Calculated properties

When cyclo[C(CHCH3)CHCHCHCH] adsorbate on the Al-terminated (100) surface of RuAl is calculated with RPBE//rev-vdW-DF2 (remark: the same calculation in rev-vdW-DF2 missed its lab check), the adsorption energy E_ads (negative = bound) is -1.41 eV and the E_f (vs. CH4(g), H2(g)) is 7.62 eV.
When CF2 adsorbed on amorphous Al2O3 with 7.2 OH per nm² (coverage 0.90 per nm², intact) is calculated with RPA@PBEsol//r2SCAN+rVV10 (remark: not checked against measurements; one small patch, and a learned potential made the glass; the surface is metastable, as it has a lower form; at best metastable, as a reacted form is lower in r2SCAN+rVV10; a bond of the surface opens), the adsorption energy (negative if bound) is -0.88 eV.
We ran r2SCAN+rVV10//rev-vdW-DF2 on Al(CH3)3(ads) on CH3-precovered Ru(0001) with a CH3 areal density of 5.9 × 10^14 cm⁻² (1.02 nm² surface supercell) (remark: the same calculation in rev-vdW-DF2 missed its lab check on clean surfaces; the layer rearranges into a higher form than its reference, and a lower one may exist) and found that its adsorption energy E_ads (negative = bound) is -1.43 eV.
We ran r2SCAN+rVV10 on SiHMe3 adsorbed on fluorinated monoclinic ZrO2(-111), with 18.0 F per nm² (0.75 intact molecules per nm²) (remark: not checked against measurements; the surface is metastable, as it has a lower form; a bond of the surface opens) and found that its adsorption energy (negative if bound) is -0.80 eV.
When EtOH adsorbed on β-Si3N4(0001) with 6.0 OH and 6.0 NH per nm² (coverage 0.67 per nm², intact) is calculated with CCSD(T)-corrected RPA+rSE//r2SCAN+rVV10 (remark: not checked against measurements; the surface is metastable, as it has a lower form), the adsorption energy (negative if bound) is -0.70 eV.
When SF4 adsorbed on silanol-terminated α-cristobalite SiO2(101), 4.9 single (non-geminal) silanols per nm² (0.61 intact molecules per nm²) is calculated with HSE06-D3//r2SCAN+rVV10 (remark: the same calculation in r2SCAN+rVV10 missed its lab check), the adsorption energy (negative if bound) is -0.49 eV.
We ran r2SCAN+rVV10 on SiMe3(NHSiMe3) adsorbed on bare Si(100), with buckled dimers (p(2×2)) (coverage 0.85 per nm², intact) (remark: this method missed its lab check; at best metastable, as a reacted form is lower in r2SCAN+rVV10) and found that its adsorption energy (negative if bound) is -1.14 eV.
When SiHBr3 surface species on an WSi2(112) slab (tetragonal, Si-terminated) is calculated with RPBE//rev-vdW-DF2 (remark: the same calculation in rev-vdW-DF2 missed its lab check), the adsorption energy E_ads (negative = bound) is 0.25 eV and the formation energy E_f with respect to gaseous HBr, SiH4 and H2 is -1.80 eV.
When atomic N adsorbed on clean Rh(111) (surface coverage 1.01 /nm²) is calculated with rev-vdW-DF2 (remark: the same calculation in r2SCAN+rVV10 missed its lab check), the adsorption energy (negative if bound) is -5.64 eV and the adsorption energy relative to ½ N2 is -0.48 eV.
We ran rev-vdW-DF2 on HBr surface species on an MoSi2(112) slab (tetragonal, Si-terminated) (remark: this method missed its lab check) and found that its adsorption energy E_ads (negative = bound) is -0.30 eV.
When adsorbed N2 on Mo(111) is calculated with r2SCAN+rVV10//rev-vdW-DF2 (remark: the same calculation in rev-vdW-DF2 missed its lab check), the adsorption energy E_ads (negative = bound) is -1.54 eV and the E_f (vs. NH3(g), H2(g)) is 0.44 eV.
We ran RPA@PBEsol//r2SCAN+rVV10 on BCl3 on an initially clean (100) surface of TiN (0.86 intact molecules per nm²) (remark: not checked against measurements) and found that its adsorption energy (negative if bound) is -2.12 eV.
When oxygen atom adsorbed on the clean (100) facet of MgO (surface coverage 0.71 /nm²) is calculated with HSE06-D3//r2SCAN+rVV10 (remark: not checked against measurements), the adsorption energy (negative if bound) is -2.02 eV and the adsorption energy relative to ½ O2 is 0.69 eV.
We ran RPBE-D3//r2SCAN+rVV10 on H2 on fluorinated monoclinic HfO2(-111) with 18.3 F/nm² (0.76 intact molecules per nm²) (remark: not checked against measurements; the surface is metastable, as it has a lower form) and found that its adsorption energy (negative if bound) is -0.08 eV.
When CH3I adsorbed on Al-terminated Al3Ta(110) is calculated with optB88-vdW//rev-vdW-DF2 (remark: the same calculation in rev-vdW-DF2 missed its lab check), the adsorption energy E_ads (negative = bound) is -0.51 eV and the formation energy E_f with respect to gaseous CH4, HI and H2 is 0.13 eV.
When ClF3 on AlN(0001) with 75% of top Al sites capped by NH2 and 25% by NH3 (1.00 intact molecules per nm²) is calculated with r2SCAN+rVV10 (remark: not checked against measurements; the slab has an unscreened polarization field; at best metastable, as a reacted form is lower in r2SCAN+rVV10), the adsorption energy (negative if bound) is -0.98 eV.